Q: What does r2SCAN give for the nearest metal to an H on metal at an O vacancy holding two H (charge 0) in amorphous indium gallium zinc oxide with an atomic ratio of In:Ga:Zn = 1:4:1 (remark: such values missed their lab check; a learned potential made the glass; some sites include a lasting rearrangement of the glass)?
A: The absolute ⁷¹Ga C_Q (mean of 11 sites where that metal is Ga) is 22.9 MHz, the minimum absolute ⁷¹Ga quadrupolar coupling constant C_Q among 11 sites where that atom is Ga is 16.8 MHz, the maximum magnitude of C_Q(⁷¹Ga) over 11 such Ga sites is 28.6 MHz and the SD (1σ) of absolute ⁷¹Ga C_Q values (11 Ga sites) is 4.3 MHz.

Task: estimate the r2SCAN result for the nearest metal to an H on metal at an O vacancy holding one H (charge -1; with two electrons trapped on metals) in amorphous In-Ga oxide (In:Ga = 1:1) (remark: such values missed their lab check; a learned potential made the glass; some sites may ionize in a larger cell; some sites aren't minima in HSE06; some sites include a lasting rearrangement of the glass; most sites are probably less stable than at charge +1).
Answer: absolute ⁷¹Ga C_Q (mean of 18 sites where that metal is Ga) 19.9 MHz, minimum absolute ⁷¹Ga quadrupolar coupling constant C_Q among 18 sites where that atom is Ga 8.5 MHz, maximum magnitude of C_Q(⁷¹Ga) over 18 such Ga sites 33.8 MHz, SD (1σ) of absolute ⁷¹Ga C_Q values (18 Ga sites) 7.9 MHz, mean absolute quadrupolar coupling constant C_Q (e²qQ/h) of ⁷¹Ga over the 14 sites with 3 O and 1 H neighbours 20.7 MHz and mean absolute quadrupolar coupling constant C_Q (e²qQ/h) of ⁷¹Ga over the 4 sites with 4 O and 1 H neighbours 17.0 MHz

Task: estimate the r2SCAN result for the nearest metal to an H on metal at interstitial H (charge -1) in non-crystalline Ga₂O₃ (remark: such values missed their lab check; a learned potential made the glass; some sites aren't minima in HSE06; some sites include a lasting rearrangement of the glass; most sites probably have a lower form).
Answer: mean absolute quadrupolar coupling constant C_Q (e²qQ/h) of ⁷¹Ga over the 3 sites with 5 O and 1 H neighbours 22.3 MHz

Task: estimate the HSE06 on r2SCAN geometries result for the nearest metal to an H on metal at interstitial H (charge -1) in amorphous indium gallium zinc oxide with an atomic ratio of In:Ga:Zn = 2:1:1 (remark: such values missed their lab check; a learned potential made the glass; some sites include a lasting rearrangement of the glass; most sites probably have a lower form).
Answer: absolute ⁷¹Ga C_Q (mean of 8 sites where that metal is Ga) 17.9 MHz and minimum absolute ⁷¹Ga quadrupolar coupling constant C_Q among 8 sites where that atom is Ga 2.9 MHz

Q: What does r2SCAN give for the metal atom (of those within 4 Å) whose 1s level changes most at interstitial H (charge +1) in amorphous In-Ga oxide (In:Ga = 2:1) (remark: such values missed their lab check; a learned potential made the glass; some sites include a lasting rearrangement of the glass)?
A: The absolute ⁷¹Ga C_Q (mean of 14 sites where that metal is Ga) is 21.1 MHz, the minimum absolute ⁷¹Ga quadrupolar coupling constant C_Q among 14 sites where that atom is Ga is 14.5 MHz, the maximum magnitude of C_Q(⁷¹Ga) over 14 such Ga sites is 27.1 MHz, the SD (1σ) of absolute ⁷¹Ga C_Q values (14 Ga sites) is 3.9 MHz, the mean abs. C_Q(⁷¹Ga), 7 GaO_4 sites is 18.9 MHz and the mean abs. C_Q(⁷¹Ga), 4 GaO_5 sites is 22.5 MHz.

Q: What does HSE06 on r2SCAN geometries give for the nearest metal to an H on metal at an O vacancy holding two H (charge 0) in indium gallium oxide (amorphous, 1 In per 2 Ga) (remark: such values missed their lab check; a learned potential made the glass; some sites include a lasting rearrangement of the glass)?
A: The absolute ⁷¹Ga C_Q (mean of 15 sites where that metal is Ga) is 29.7 MHz, the minimum absolute ⁷¹Ga quadrupolar coupling constant C_Q among 15 sites where that atom is Ga is 16.5 MHz, the maximum magnitude of C_Q(⁷¹Ga) over 15 such Ga sites is 44.0 MHz, the SD (1σ) of absolute ⁷¹Ga C_Q values (15 Ga sites) is 8.9 MHz, the mean absolute quadrupolar coupling constant C_Q (e²qQ/h) of ⁷¹Ga over the 6 sites with 3 O and 1 H neighbours is 30.9 MHz and the mean absolute quadrupolar coupling constant C_Q (e²qQ/h) of ⁷¹Ga over the 9 sites with 4 O and 1 H neighbours is 28.8 MHz.

Q: What does LAK on r2SCAN geometries give for the nearest metal to an H on metal at an O vacancy holding two H (charge 0) in gallium zinc oxide (amorphous, 1 Ga per 1 Zn) (remark: such values missed their lab check; a learned potential made the glass; some sites include a lasting rearrangement of the glass)?
A: The maximum magnitude of C_Q(⁷¹Ga) over 9 such Ga sites is 32.2 MHz, the SD (1σ) of absolute ⁷¹Ga C_Q values (9 Ga sites) is 7.2 MHz, the mean absolute quadrupolar coupling constant C_Q (e²qQ/h) of ⁷¹Ga over the 6 sites with 3 O and 1 H neighbours is 20.2 MHz and the mean absolute quadrupolar coupling constant C_Q (e²qQ/h) of ⁷¹Ga over the 3 sites with 4 O and 1 H neighbours is 19.3 MHz.

Task: estimate the LAK on r2SCAN geometries result for the nearest metal to an H on metal at an O vacancy holding two H (charge +2) in amorphous In-Ga-Zn oxide (In:Ga:Zn = 1:2:1) (remark: such values missed their lab check; a learned potential made the glass; some sites include a lasting rearrangement of the glass).
Answer: absolute ⁷¹Ga C_Q (mean of 4 sites where that metal is Ga) 18.1 MHz, minimum absolute ⁷¹Ga quadrupolar coupling constant C_Q among 4 sites where that atom is Ga 9.4 MHz, maximum magnitude of C_Q(⁷¹Ga) over 4 such Ga sites 27.9 MHz and SD (1σ) of absolute ⁷¹Ga C_Q values (4 Ga sites) 8.9 MHz

Task: estimate the HSE06 on r2SCAN geometries result for the nearest metal to an H on metal at an O vacancy holding one H (charge -1; with two electrons trapped on metals) in amorphous indium gallium zinc oxide with an atomic ratio of In:Ga:Zn = 1:3:6 (remark: such values missed their lab check; a learned potential made the glass; most sites may ionize in a larger cell; most sites are probably less stable than at charge +1).
Answer: absolute ⁷¹Ga C_Q (mean of 11 sites where that metal is Ga) 21.7 MHz, minimum absolute ⁷¹Ga quadrupolar coupling constant C_Q among 11 sites where that atom is Ga 11.0 MHz, maximum magnitude of C_Q(⁷¹Ga) over 11 such Ga sites 30.0 MHz and SD (1σ) of absolute ⁷¹Ga C_Q values (11 Ga sites) 6.6 MHz